Calculated properties

compound & case & theory & remark & NQCC C_Q for Ga-71 [MHz] & η (EFG) \\
\hline
low-density a-InGaZnO$_4$ model with ρ = 5.24 g·cm⁻³ & Ga atom (bonded to 4 O at 1.81 to 1.89 Å), defect-free quenched configuration #6 & r2SCAN & such values missed their lab check; a learned potential made the glass & 13.7 & 0.78 \\